Computed values

PdSn4 in Ccce / DFT (PBEsol) / electrical resistivity due to phonon scattering at room temperature along the least resistive direction: 21.13 μΩ·cm / resistivity anisotropy ρ_max/ρ_min: 1.19 / resistivity due to phonon scattering at 77 K, calculated with Ziman's formula: 4.79 μΩ·cm / temperature coefficient of resistivity (TCR) due to electron-phonon scattering at room temperature: 0.344 % per K / electron momentum relaxation time at room temperature (Drude model): 9.9 fs / Drude plasma frequency ωp from PBEsol: 4.64 eV